DFT results

With r²SCAN shifted to the HSE06 gap, we obtain for CdMnS2 (#156) a refractive index in the long-wavelength limit of 2.27, an ε_inf of 5.18, a refractive index n (λ = 589 nm) of 2.40, an optical birefringence (λ → ∞) of 0.038, a Δn at 589 nm of 0.047 and an Abbe number of 12. Calculations on CrF8H2K2 (#14) with r²SCAN+U shifted to the HSE06 gap yield a refractive index in the long-wavelength limit of 1.46, an ε_inf of 2.13, a refractive index n (λ = 589 nm) of 1.47, an optical birefringence (λ → ∞) of 0.072, a Δn at 589 nm of 0.081 and an Abbe number of 42. With r²SCAN+rVV10 shifted to the HSE06 gap, we obtain for C6H6AgNO2 (#14) a refractive index in the long-wavelength limit of 1.82, an ε_inf of 3.31, a refractive index n (λ = 589 nm) of 1.87, an optical birefringence (λ → ∞) of 0.358, a Δn at 589 nm of 0.394 and an Abbe number of 23. With r²SCAN+U shifted to the HSE06 gap, we obtain for Li6NiCo(CO3)2(PO4)2 (Pm) a refractive index in the long-wavelength limit of 1.64, an ε_inf of 2.69, a refractive index n (λ = 589 nm) of 1.66, an optical birefringence (λ → ∞) of 0.092, a Δn at 589 nm of 0.096 and an Abbe number of 60. With r²SCAN shifted to the HSE06 gap, we obtain for CdOSSr (#186) a refractive index in the long-wavelength limit of 2.09, an ε_inf of 4.36, a refractive index n (λ = 589 nm) of 2.18, an optical birefringence (λ → ∞) of 0.055, a Δn at 589 nm of 0.068 and an Abbe number of 15. Calculations on FeGaO5Sr2 (#36) with r²SCAN+U shifted to the HSE06 gap yield a refractive index in the long-wavelength limit of 1.95, an ε_inf of 3.78, a refractive index n (λ = 589 nm) of 2.00, an optical birefringence (λ → ∞) of 0.087, a Δn at 589 nm of 0.105 and an Abbe number of 24. Calculations on Cl8CsFe2Y (#2) with r²SCAN+U+rVV10 shifted to the HSE06 gap yield a refractive index in the long-wavelength limit of 1.76, an ε_inf of 3.11, a refractive index n (λ = 589 nm) of 1.80, an optical birefringence (λ → ∞) of 0.026, a Δn at 589 nm of 0.031 and an Abbe number of 33. Calculations on AtCl7Ti3 (#8) with r²SCAN+U+rVV10 shifted to the HSE06 gap yield a refractive index in the long-wavelength limit of 2.19, an ε_inf of 4.79, a refractive index n (λ = 589 nm) of 1.94, an optical birefringence (λ → ∞) of 0.516, a Δn at 589 nm of 0.762 and a photon energy at which the direct absorption coefficient reaches 1 μm⁻¹ of 1.29 eV. With r²SCAN+rVV10 shifted to the HSE06 gap, we obtain for I2PuSe2 (#2) a refractive index in the long-wavelength limit of 2.82, an ε_inf of 7.95, a refractive index n (λ = 589 nm) of 2.32, an optical birefringence (λ → ∞) of 0.344, a Δn at 589 nm of 0.393 and a photon energy at which the direct absorption coefficient reaches 1 μm⁻¹ of 0.96 eV. Calculations on K6NpO6 (#148) with r²SCAN shifted to the HSE06 gap yield a refractive index in the long-wavelength limit of 1.72, an ε_inf of 2.95, a refractive index n (λ = 589 nm) of 1.75, an optical birefringence (λ → ∞) of 0.010, a Δn at 589 nm of 0.011 and an Abbe number of 34. With r²SCAN shifted to the HSE06 gap, we obtain for CrO6PaPb (#149) a refractive index in the long-wavelength limit of 2.21, an ε_inf of 4.87, a refractive index n (λ = 589 nm) of 2.28, an optical birefringence (λ → ∞) of 0.088, a Δn at 589 nm of 0.109 and an Abbe number of 20. With r²SCAN+rVV10 shifted to the HSE06 gap, we obtain for C10H8CaO11Zn (#13) a refractive index in the long-wavelength limit of 1.75, an ε_inf of 3.06, a refractive index n (λ = 589 nm) of 1.79, an optical birefringence (λ → ∞) of 0.224, a Δn at 589 nm of 0.258 and an Abbe number of 24. With r²SCAN+rVV10 shifted to the HSE06 gap, we obtain for C20H20N10NiO2S4 (#2) a refractive index in the long-wavelength limit of 1.93, an ε_inf of 3.74, a refractive index n (λ = 589 nm) of 2.01, an optical birefringence (λ → ∞) of 0.524, a Δn at 589 nm of 0.595 and an Abbe number of 16. With r²SCAN shifted to the HSE06 gap + spin-orbit coupling, we obtain for Li2PbS3SeSi (#8) a refractive index in the long-wavelength limit of 2.65, an ε_inf of 7.04, a refractive index n (λ = 589 nm) of 3.16, an optical birefringence (λ → ∞) of 0.160, a Δn at 589 nm of 0.432 and a photon energy at which the direct absorption coefficient reaches 1 μm⁻¹ of 2.03 eV. Calculations on AlO6WY (#163) with r²SCAN shifted to the HSE06 gap yield a refractive index in the long-wavelength limit of 2.05, an ε_inf of 4.20, a refractive index n (λ = 589 nm) of 2.10, an optical birefringence (λ → ∞) of 0.048, a Δn at 589 nm of 0.049 and an Abbe number of 27. With r²SCAN shifted to the HSE06 gap, we obtain for Br2F4IrK2 (#12) a refractive index in the long-wavelength limit of 1.71, an ε_inf of 2.92, a refractive index n (λ = 589 nm) of 1.73, an optical birefringence (λ → ∞) of 0.250, a Δn at 589 nm of 0.309 and a photon energy at which the direct absorption coefficient reaches 1 μm⁻¹ of 1.96 eV. With r²SCAN shifted to the HSE06 gap, we obtain for NaGeTaO5 (C2/c) a refractive index in the long-wavelength limit of 1.87, an ε_inf of 3.49, a refractive index n (λ = 589 nm) of 1.90, an optical birefringence (λ → ∞) of 0.092, a Δn at 589 nm of 0.103 and an Abbe number of 35. Calculations on BeF6LuTl (#11) with r²SCAN shifted to the HSE06 gap yield a refractive index in the long-wavelength limit of 1.65, an ε_inf of 2.71, a refractive index n (λ = 589 nm) of 1.66, an optical birefringence (λ → ∞) of 0.017, a Δn at 589 nm of 0.018 and an Abbe number of 51. With r²SCAN+rVV10 shifted to the HSE06 gap, we obtain for C14H16N2S (#2) a refractive index in the long-wavelength limit of 1.77, an ε_inf of 3.12, a refractive index n (λ = 589 nm) of 1.80, an optical birefringence (λ → ∞) of 0.185, a Δn at 589 nm of 0.210 and an Abbe number of 27. With r²SCAN shifted to the HSE06 gap, we obtain for CsF6PbRb (#149) a refractive index in the long-wavelength limit of 1.42, an ε_inf of 2.03, a refractive index n (λ = 589 nm) of 1.44, an optical birefringence (λ → ∞) of 0.014, a Δn at 589 nm of 0.015 and an Abbe number of 52. Calculations on MgMnO7P2 (#2) with r²SCAN+U shifted to the HSE06 gap yield a refractive index in the long-wavelength limit of 1.65, an ε_inf of 2.71, a refractive index n (λ = 589 nm) of 1.66, an optical birefringence (λ → ∞) of 0.026, a Δn at 589 nm of 0.027 and an Abbe number of 72. Calculations on VN (I41md) with r²SCAN shifted to the HSE06 gap yield a refractive index in the long-wavelength limit of 5.44, an ε_inf of 29.6, a refractive index n (λ = 589 nm) of 3.97, an optical birefringence (λ → ∞) of 0.744, a Δn at 589 nm of 1.166 and a photon energy at which the direct absorption coefficient reaches 1 μm⁻¹ of 0.61 eV. With r²SCAN shifted to the HSE06 gap, we obtain for Rb2LiLa(BO3)2 (P21/c) a refractive index in the long-wavelength limit of 1.66, an ε_inf of 2.74, a refractive index n (λ = 589 nm) of 1.67, an optical birefringence (λ → ∞) of 0.020, a Δn at 589 nm of 0.021 and an Abbe number of 57. With r²SCAN shifted to the HSE06 gap, we obtain for Np3O12RhTl2 (#1) a refractive index in the long-wavelength limit of 2.46, an ε_inf of 6.03, a refractive index n (λ = 589 nm) of 2.28, an optical birefringence (λ → ∞) of 0.303, a Δn at 589 nm of 0.627 and a photon energy at which the direct absorption coefficient reaches 1 μm⁻¹ of 1.41 eV. Calculations on La6CrSn2S14 (P1) with r²SCAN shifted to the HSE06 gap yield a refractive index in the long-wavelength limit of 2.46, an ε_inf of 6.04, a refractive index n (λ = 589 nm) of 2.63, an optical birefringence (λ → ∞) of 0.037, a Δn at 589 nm of 0.107 and a photon energy at which the direct absorption coefficient reaches 1 μm⁻¹ of 2.27 eV. Calculations on C3O11Tl4U (#15) with r²SCAN shifted to the HSE06 gap yield a refractive index in the long-wavelength limit of 1.90, an ε_inf of 3.59, a refractive index n (λ = 589 nm) of 1.94, an optical birefringence (λ → ∞) of 0.096, a Δn at 589 nm of 0.113 and an Abbe number of 28. With r²SCAN shifted to the HSE06 gap + spin-orbit coupling, we obtain for BiK4O8Sc3 (#166) a refractive index in the long-wavelength limit of 2.00, an ε_inf of 4.00, a refractive index n (λ = 589 nm) of 2.06, an optical birefringence (λ → ∞) of 0.127, a Δn at 589 nm of 0.135 and an Abbe number of 21. Calculations on S4Sn3Sr (#6) with r²SCAN+rVV10 shifted to the HSE06 gap yield a refractive index in the long-wavelength limit of 3.22, an ε_inf of 10.3, a refractive index n (λ = 589 nm) of 3.89, an optical birefringence (λ → ∞) of 0.383, a Δn at 589 nm of 0.867 and a photon energy at which the direct absorption coefficient reaches 1 μm⁻¹ of 1.62 eV. Calculations on mercuric molybdate (HgMoO4) (#15) with r²SCAN shifted to the HSE06 gap yield a refractive index in the long-wavelength limit of 2.26, an ε_inf of 5.09, a refractive index n (λ = 589 nm) of 2.34, an optical birefringence (λ → ∞) of 0.278, a Δn at 589 nm of 0.320 and an Abbe number of 20. Calculations on Nd4N2Te3 (Pnma) with r²SCAN+rVV10 shifted to the HSE06 gap yield a refractive index in the long-wavelength limit of 2.86, an ε_inf of 8.20, a refractive index n (λ = 589 nm) of 3.35, an optical birefringence (λ → ∞) of 0.157, a Δn at 589 nm of 0.504 and a photon energy at which the direct absorption coefficient reaches 1 μm⁻¹ of 1.90 eV. Calculations on BiCl5Hg4Se2 (#14) with r²SCAN shifted to the HSE06 gap + spin-orbit coupling yield a refractive index in the long-wavelength limit of 2.38, an ε_inf of 5.64, a refractive index n (λ = 589 nm) of 2.57, an optical birefringence (λ → ∞) of 0.183, a Δn at 589 nm of 0.242 and a photon energy at which the direct absorption coefficient reaches 1 μm⁻¹ of 2.76 eV. Calculations on ordered Rb1.5Na0.5ThS3 (#12) with r²SCAN+rVV10 shifted to the HSE06 gap yield a refractive index in the long-wavelength limit of 2.10, an ε_inf of 4.40, a refractive index n (λ = 589 nm) of 2.19, an optical birefringence (λ → ∞) of 0.074, a Δn at 589 nm of 0.093 and an Abbe number of 17.